Calculated properties

Calculations on the reaction AlCpCl* → Al(Cp)* + Cl* on Al/Ni-terminated NiAl(110) with harmonic transition-state theory on RPBE//rev-vdW-DF2 yield a 200 °C forward rate constant, log10(k/s⁻¹) of 11.1, a 300 °C forward rate constant, log10(k/s⁻¹) of 11.3, a 400 °C forward rate constant, log10(k/s⁻¹) of 11.4 and a log10 of the backward rate constant in site⁻¹ s⁻¹ at 300 °C and unit coverages of 11.4.
With HISS, we obtain for near-interfacial H_i defect in an a-HfO2/a-In3GaZn2O8 stack (3.0 Å into the amorphous In3GaZn2O8 from interface 1, bonded to 1 O at charge +1, bonded to 2 O at charge -1, Fermi level at the VBM of amorphous In3GaZn2O8, against H2 molecules) (remark: one site in one model; not checked against measurements) an E_f (q = +1) of -3.42 eV.
With r2SCAN+rVV10, we obtain for initially pristine α-Al2O3(0001) with HBr adsorbed at 10.2 nm⁻² (1.37 nm² cell) (remark: a rebuilt layer, which a real surface needn't reach) a Q_Bader (mean) of added Br bound to 1 Al of -0.77 e and a mean Br-Al bond distance for added Br coordinated to 1 Al of 2.340 Å.
With optB88-vdW//r2SCAN+rVV10, we obtain for the reaction Hf(MeCp)2Me(OMe) → C14H19HfO* + H* (by C-H scission; Hf(MeCp)2Me(OMe) = methoxo(methyl)bis(methylcyclopentadienyl)hafnium) at a full inhibitor layer of ethanol (bound by EtOH → C2H5O* + ½ H2; 6.7 per nm²) on clean W(110) (1.48 nm² cell) (remark: not checked against measurements; a product has no bond to the surface, and might desorb; the inhibitors move aside, over an unknown barrier) an energy change of reaction from isolated reactants to adsorbed products of 0.62 eV.
With r2SCAN + Landauer transport, we obtain for Cl substituting for Al at the (211) twin boundary in θ-CuAl2 (2.71 solute atoms per nm²) (remark: this method missed its lab check on pure metals' clean boundaries; may include another fault beside the boundary; the solute changed the boundary's structure; may not be converged) a solute-induced increase in specific grain boundary resistance of 0.165 fΩ m², a specific resistance of 1.08 fΩ m², a mean electron reflection probability of 50.6 % and a G/A (Landauer) of 0.4695 ×10¹⁵ S/m².
With ωB97X-D3(BJ), we obtain for gaseous AuCl(C2H4) (name: chloro(ethylene)gold) an Au–Cl separation of 2.254 Å, a center-to-ligand Au-C separation of 2.164 Å and a C2H4-Au-Cl angle of 180 degrees.
Calculations on TiO2:La (rutile, 2 La_Ti + 1 V_O in 8 f.u.) (lowest arrangement found, stress-free, space group P1, the ideal rutile cell's axes a ≤ b) with DFT-LDA (remark: not checked against measurements; the rutile cell is probably only metastable; the rutile cell is partly reconstructed) yield a lattice parameter along the a axis of 4.974 Å, a unit cell parameter b of 5.042 Å, a cell length c of 3.060 Å, a V per formula unit of 37.31 Å³ and a maximum deviation of the cell angles from 90° of 12.3 deg.
Calculations on oxygen vacancy with incorporated hydrogen near the interface between amorphous Al2O3 and the amorphous In3GaZn2O8 beneath it (0.4 Å into the amorphous Al2O3 from interface 2) with HISS (remark: one site in one model; a nearby site is lower; a lower state of another sort isn't counted; includes a wider rearrangement of the stack; a lower structure may be missing; the passivant doesn't stay bonded at the defect; not checked against measurements) yield a detachment energy of hydrogen as a free atom, with the charge state staying at +2 of 1.44 eV.
With B2GP-PLYP-D3(BJ)//ωB97X-D3(BJ), we obtain for the electron-induced loss of a singly charged chlorine cation from gas-phase WCl3 leaving neutral WCl2 and 2 free electrons (remark: not checked against measurements; a ground state's spin is unsure) a 0 K thermochemical limit for the reaction of 17.39 eV.
With ωB97X-D3(BJ), we obtain for gaseous SiMeF3⁻ (doublet, anion of: trifluoro(methyl)silane) (remark: the ion is at best metastable) a ZPE of 1.186 eV, a minimum harmonic frequency ω_min of 90 1/cm and a maximum harmonic vibrational wavenumber of 3124 1/cm.
Calculations on a Cu dopant on a Pb site (CuPb) in ordered PbZr0.5Ti0.5O3 (R3m) (on the 3a site with 9 O neighbours at a mean 2.77 Å) with G0W0 from r2SCAN + r2SCAN relaxation energies (remark: a charge may not be stable; less sure for a partly filled d or f shell; the host's gap is unsure; not converged with the cell's size; not checked against measurements) yield a (0/-) acceptor level above the valence band of 2.53 eV.
Calculations on a Zn atom (bonded to 4 O; 2.99 Å from the defect) at an O vacancy holding one H (charge +1; as H on metal; the missing O was bonded to 2 In, 1 Ga and 1 Zn; nearest metals Ga at 1.7 Å, In at 2.4 Å, Zn at 2.6 Å, In at 2.8 Å and Zn at 3.2 Å) in InGaZnO4 in the amorphous phase with r2SCAN meta-GGA (remark: not checked against measurements; a learned potential made the glass; without the cell's charged background, about 0.2 eV higher per unit of positive charge; with the core hole its sign may differ) yield an initial-state Zn 1s core-level shift (CLS) from the mean Zn binding energy in the defect-free film of -0.20 eV and an initial-state contribution to the Zn 1s binding energy shift, referenced to the same atom with no defect present of 0.01 eV.
With r2SCAN meta-GGA, we obtain for an O atom (bonded to 1 In and 2 Ga at 1.81 to 2.16 Å) in amorphous indium gallium zinc oxide with an atomic ratio of In:Ga:Zn = 2:3:1 (defect-free, quenched sample 2) (remark: such values missed their lab check; a learned potential made the glass) a ¹⁷O NMR quadrupolar coupling parameter C_Q of 4.18 MHz and an asymmetry η_Q of the quadrupole coupling tensor of 0.57.
Calculations on the gas-phase dissociation GaMe2(Me-amd)⁺ → GaMe2⁺ + Me-amd (Me-amd: N,N'-dimethylacetamidinato) with ωB97M-V//ωB97X-D3(BJ) (remark: not checked against measurements) yield a ΔE_diss(0 K) of 2.65 eV.
Calculations on a slab model of the monoclinic HfO2 (-101) surface (P21/c, free-standing, 8 cation layers) (with 3 × (O replaced by 2 F) on each face per 35 Å² cell) with r2SCAN+rVV10 (remark: not checked against measurements) yield an effective coordination number in cation layer 1 from the surface, averaged over both faces of 5.7, an effective coordination number in cation layer 2 from the surface, averaged over both faces of 7.2, an effective coordination number in cation layer 3 from the surface, averaged over both faces of 6.7 and an effective coordination number in cation layer 4 from the surface, averaged over both faces of 6.8.
Calculations on an O atom (bonded to 4 Zn; 2.53 Å from the defect) at interstitial H (charge -1; as H on metal; nearest metals Ga at 1.6 Å, Zn at 2.0 Å, Zn at 2.1 Å, Zn at 3.2 Å and Zn at 3.3 Å) in amorphous indium gallium zinc oxide with an atomic ratio of In:Ga:Zn = 1:3:6 with LAK on r2SCAN geometries (remark: such values missed their lab check; a learned potential made the glass; usually not the lowest form at this charge) yield a ¹⁷O NMR quadrupolar coupling parameter C_Q of 1.50 MHz.
With transition-state theory on optB88-vdW//r2SCAN+rVV10 (no better than guessing on published processes), we obtain for the initial uptake of MoCl5 after the inhibitor aniline (100 Pa; a full layer wherever it stays) on bare Mo(110) versus α-cristobalite SiO2(101) with 4.9 Si-H per nm² (precursor at 10 Pa) (remark: r2SCAN+rVV10 missed its lab check on sticking probabilities; first steps on ideal surfaces, not a film's selectivity; the limits are for a further step that takes 1 s or no time; this approach missed its lab check on selectivity) a lower limit of log10 of the uptake rate on Mo(110) over that on H-terminated cristobalite (250 °C) of 8.5, a lower limit of log10 of the uptake rate on Mo(110) over that on H-terminated cristobalite (400 °C) of 6.2, a lower limit of log10 of the uptake rate on Mo(110) over that on H-terminated cristobalite (550 °C) of 5.1, a upper limit of log10 of the uptake rate on Mo(110) over that on H-terminated cristobalite (250 °C) of 13.1, a upper limit of log10 of the uptake rate on Mo(110) over that on H-terminated cristobalite (400 °C) of 11.3 and a upper limit of log10 of the uptake rate on Mo(110) over that on H-terminated cristobalite (550 °C) of 8.0.
Calculations on the reaction [C4H9S]* + GaMe3 → Me* + [C4H9S]GaMe2 (GaMe3 = trimethylgallium) at a full inhibitor layer of butanethiol (bound by BuSH → C4H9S* + ½ H2; 5.9 per nm²) on clean Mo(110) (1.54 nm² cell) with r2SCAN+rVV10 (remark: not checked against measurements; other bonds change too) yield an energy change of reaction from isolated reactants to adsorbed products of 1.73 eV and an overall reaction energy, separated reactants to separated products of 2.86 eV.
With transition-state theory on ωB97M-V//r2SCAN+rVV10, we obtain for the etch step *In + *PH + HCl(g) + H2O(g) → *In-Cl + *PH-H + H2O(g) (HCl splitting its H-Cl bond over In and PH, with H2O as the proton's relay) on InP(100)-(2×2), ending in P dimers with one H each (1.39 nm² cell) (remark: not checked against measurements; a lower path may exist) a log10 k_ads→TS (s⁻¹) at 25 °C, adsorbed state as reactant of -1.9, a log10 k_ads→TS (s⁻¹) at 250 °C, adsorbed state as reactant of 4.1 and a log10 k_ads→TS (s⁻¹) at 600 °C, adsorbed state as reactant of 7.3.
With LAK on r2SCAN geometries, we obtain for an O atom (bonded to 2 In and 1 Zn; 2.84 Å from the defect) at an O vacancy (charge 0; the missing O was bonded to 2 In and 2 Zn; nearest metals In at 1.7 Å, In at 2.2 Å, Zn at 2.2 Å, Zn at 2.6 Å and In at 3.4 Å) in amorphous indium gallium zinc oxide with an atomic ratio of In:Ga:Zn = 4:2:3 (remark: such values missed their lab check; a learned potential made the glass) a ¹⁷O NMR quadrupolar coupling parameter C_Q of 5.87 MHz.
With r2SCAN+rVV10, we obtain for orthorhombic Pca2_1 Hf0.5Zr0.5O2 with Gd and Sc on 3.12% and 3.12% of the cation sites and compensating V_O on 1.56% of the O sites (stress-free, one quasi-random Hf15Zr15GdScO63 cell) a ρ of 8.097 g cm⁻³ and an effective polar phonon wavenumber of 301 1/cm.
With transition-state theory on HSE06-D3(BJ)//r2SCAN+rVV10, we obtain for the reaction Si-H* + SiMe3Cl → Si-SiMe3* + HCl (ligand exchange on a hydrogen-ended surface) on Si(100)-(2×1), with one H on each dimer atom (1.18 nm² cell) (remark: not checked against measurements) a log10 k_ads→TS (k in s⁻¹) at 300 °C of -3.4 and a log10 k_ads→TS (k in s⁻¹) at 400 °C of -1.1.
Calculations on Cl at the Σ3 (111)[1-10] symmetric tilt grain boundary in fcc Rh (one solute atom per 0.75 nm²) with r2SCAN meta-GGA (remark: only its sign was checked against measurements; the host has moments that may be an artifact) yield a solute-induced change in the work of separation per solute atom in the Rice-Wang model, solute staying where cleavage leaves it (negative = embrittling) of -3.63 eV and a segregation-induced change in ideal work of fracture per unit area, solute staying at its as-cleaved site of -0.77 J m⁻².
With PBEsol + transition-state theory with r2SCAN vibrations, we obtain for a Ti monovacancy (VTi) in TiSi2 (titanium disilicide) (Cmcm) (remark: the same calculation in r2SCAN missed its lab check on diffusion in compounds; a lower path may exist) a base-10 logarithm of the b-axis defect diffusivity in cm²/s at 300 °C of -56.7.
With r2SCAN meta-GGA, we obtain for ZnO with 66.7% cation-site Mg doping in the layered-hexagonal (h-BN-type) phase, layers held planar (stress-free, one quasi-random Mg32Zn16O48 cell) (remark: the same calculation in HSE06 missed its lab check) a calculated energy band gap (counting any defect levels) of 2.56 eV.
Calculations on the (112) surface of Pt2Si (diplatinum silicide) (I4/mmm) (axes: 4.0 × 4.0 × 6.0 Å) with r2SCAN+rVV10//rev-vdW-DF2 (remark: not checked against measurements) yield an electron work function of 5.38 eV. Experimentally, Pt2Si (I4/mmm) has a work function of 5.6 eV.
With DD-PBE0 on HSE06 geometries, we obtain for N in an interstitial position (N_i) in bixbyite indium(III) oxide (charge +1, spin 1, about C1 symmetry, nucleus: N with 1 O at 1.25 Å and 3 In at 2.25 to 2.42 Å, part of the defect and with the most spin) an isotropic hyperfine parameter A_iso of ¹⁴N of 16.6 MHz, a ¹⁴N dipolar HFCC A_dip (A∥ = A_iso + 2A_dip) of -16.2 MHz, a ¹⁴N quadrupole coupling constant e²qQ/h of 1.79 MHz and an atomic spin population (Voronoi partitioning) of 1.125 electrons.
Calculations on the gas-phase reaction AlHI2 → AlI2 + H with a collision-limit estimate on PBE0-D3(BJ) with Lindemann falloff (remark: not checked against measurements) yield an upper-limit log10 k (k in s⁻¹) at 300 °C with 100 Pa of N2 as bath gas of -15.7.
With RPBE-D3//r2SCAN+rVV10, we obtain for SiH4 on α-cristobalite SiO2 (101) with 4.9 NH2 per square nanometre (coverage 0.61 per nm², intact) (remark: not checked against measurements; the surface is metastable, as it has a lower form) an adsorption energy, defined as E(adsorbate/surface) − E(surface) − E(free adsorbate) of -0.22 eV.
Calculations on [Co(H2O)6]²⁺ + C2O4²⁻ = [Co(C2O4)(H2O)4] + 2 H2O (aqueous) (ligand, in any protonation state: oxalate) with ωB97M-V/C-PCM//B3LYP-D4 with no outer waters (remark: the same calculation in ωB97M-V/SMD missed its lab check) yield a log10 of the association constant at 25 °C of 20.3.
Calculations on Pt cluster with 5 atoms on Pt(111) (unreacted with the surface) with DFT (PBEsol) (remark: the same calculation in r2SCAN+rVV10 missed its lab check) yield an energy of the heaped or upright form less the flat-lying form of 0.64 eV.
With r2SCAN-D4//ωB97X-D3(BJ), we obtain for the gas-phase reaction SiCl(CH3)3 + Si(OH)(OSiH3)3 → Si(OH)(CH3)3 + SiCl(OSiH3)3 (second reactant: a molecular model of a lone silanol; surface modeled: silica) (remark: not checked against measurements) an enthalpy of reaction at 298 K of 23.4 kJ mol⁻¹.